Simulation summary

Formula & Case & Functional & Remark & Result \\
\hline
SiH$_{2}$I$_{2}$ adsorbed on the CO-precovered (8.6 nm⁻²), Ni/Si-terminated NiSi(111) surface & surface cell area 1.16 nm² & RPBE//rev-vdW-DF2 & the same calculation in rev-vdW-DF2 missed its lab check on clean surfaces; the surface itself rearranges; it may split as it lands & chemisorption or physisorption energy (negative if bound) 0.36 eV \\
RhCl(PF3)2 adsorbed on Rh(211) precovered with 5.6 Cl per nm² & 1.78 nm² cell & rev-vdW-DF2 & this method missed its lab check on clean surfaces; a bond is so stretched that an adsorbate may be little more than its pieces; an adsorbed state may be short-lived; it may split as it lands & chemisorption or physisorption energy (negative if bound) -2.93 eV; adsorption energy relative to that on the clean surface (positive = destabilized) 1.31 eV \\
CH$_{4}$ adsorption on the pristine 2×1 diamond(100) surface with symmetric dimers & molecularly adsorbed at 0.99 per nm² & RPBE-D3//r²SCAN+rVV10 & the same calculation in r2SCAN+rVV10 missed its lab check & E$_{slab}$+ads − E$_{slab}$ − E$_{ads}$,free -0.11 eV \\
HfCpCl3 adsorbed on Si-terminated HfSi(210) (axes b < c < a) & - & rev-vdW-DF2 & this method missed its lab check & chemisorption or physisorption energy (negative if bound) -2.38 eV; formation energy w.r.t. Hf(s) + CH$_{4}$(g) + HCl(g) + H$_{2}$(g) -1.95 eV \\
NO on Ir(111) at an initial Cp coverage of 1.9 nm⁻² & surface cell area 1.61 nm² & RPBE//rev-vdW-DF2 & the same calculation in rev-vdW-DF2 missed its lab check on clean surfaces; the layer has a lower arrangement that the search missed & chemisorption or physisorption energy (negative if bound) -1.51 eV \\
SiMe3(NMe2) adsorbed on GaN(0001), with H on three in four of the top Ga atoms & coverage 0.95 per nm², intact & r²SCAN+rVV10 & not checked against measurements; the slab has an unscreened polarization field & E$_{slab}$+ads − E$_{slab}$ − E$_{ads}$,free -1.06 eV \\
EtOH adsorbed on fluorinated rutile GeO2(110), with 5.6 terminal F and 5.6 bridging F per nm² & molecularly adsorbed at 0.93 per nm² & RPBE-D3//r²SCAN+rVV10 & not checked against measurements; the gap nearly closes, so it's sensitive to the cell and method; depends on the slab's thickness & E$_{slab}$+ads − E$_{slab}$ − E$_{ads}$,free -0.42 eV \\
Si2H6 adsorbed on fluorinated anatase TiO2(101), with 5.2 terminal F and 5.2 bridging F per nm² & coverage 0.86 per nm², intact & rev-vdW-DF2//r²SCAN+rVV10 & not checked against measurements; at best metastable, as a reacted form is lower in r2SCAN+rVV10 & E$_{slab}$+ads − E$_{slab}$ − E$_{ads}$,free -0.24 eV \\
adsorbed AlH$_{2}$(CH$_{3}$O) on the Al-terminated ZrAl$_{3}$(110) slab in the D0₂₃ structure & - & rev-vdW-DF2 & this method missed its lab check & chemisorption or physisorption energy (negative if bound) -2.51 eV; formation energy w.r.t. Al(s) + CH$_{4}$(g) + H$_{2}$O(g) + H$_{2}$(g) -1.26 eV \\
Mo((CH3)3CN)2(N(CH3)2)2 adsorbed on Mo(321) precovered with 5.4 Si per nm² & surface cell area 1.67 nm² & optB88-vdW//rev-vdW-DF2 & the same calculation in rev-vdW-DF2 missed its lab check on clean surfaces & chemisorption or physisorption energy (negative if bound) -2.93 eV \\
RuCp2 adsorbed on β-Si3N4(0001) with 6.0 Cl and 6.0 NH per nm² & molecularly adsorbed at 0.67 per nm² & ωB97M-V//r²SCAN+rVV10 & not checked against measurements & E$_{slab}$+ads − E$_{slab}$ − E$_{ads}$,free -0.49 eV \\
SiH$_{3}$I on the Sc/Si-terminated ScSi(010) surface (c < a < b setting) & - & optB88-vdW//rev-vdW-DF2 & the same calculation in rev-vdW-DF2 missed its lab check; a pose with a barely broken bond is lower; some starts fell apart, so it may be short-lived & chemisorption or physisorption energy (negative if bound) -1.91 eV; ΔE$_{f}$ (vs. SiH$_{4}$(g), HI(g), H$_{2}$(g)) -2.58 eV \\